Calculated properties

| Compound | Space group | System | Functional | Remark | Result |
|---|---|---|---|---|---|
| α-cristobalite SiO₂(101) with 4.9 Q³ silanols/nm² | - | surface O atom (bonded to H and Si, and to Ru of the adsorbate; donating an H bond to O; 0.1 Å below the adsorbate-free surface's top heavy atom) beside the adsorbed product of the step O-H* + Ru(EtCp)(dmpd) → O-Ru(dmpd)* + EtCpH (dmpd = 2,4-dimethylpentadienyl), adsorbate coverage of 0.61 per nm² | r2SCAN on r2SCAN+rVV10 geometries | the product may have lower forms | ground-state QTAIM charge of O -1.46 e; final-state Bader charge of O, including the core-hole charge -0.91 e |
| monoclinic HfO₂ | - | Si at the Hf position neighboring Sn at the Hf position, in the q = -2 charge state | r2SCAN | - | O Bader charge (one atom, 4.0 Å from the defect center) -1.34 e; O Bader charge (one atom, 4.1 Å from the defect center) -1.32 e; Hf Bader charge (one atom, 4.8 Å from the defect center) 2.63 e |
| α-Al2O3 | R-3c | F on O's site next to F on O's site, charge -2 | r2SCAN | the vacancy's electrons may be shared out unevenly | O Bader charge (one atom, 4.1 Å from the defect center) -1.65 e; O Bader charge (one atom, 4.8 Å from the defect center) -1.67 e |
| indium gallium zinc oxide (InGaZnO₄) | P2/m | Sn at the Ga position neighboring Zn on the Ga site, Ga and Zn ordered in rows, charge 0, atom: O with 3 Zn at 1.99 to 2.05 Å and 1 Sn at 2.07 Å, 2.0 Å from the defect | r2SCAN | - | O Bader charge q (ground state) -1.29 e; Bader charge difference Δq of O (defective minus pristine crystal) 0.01 e |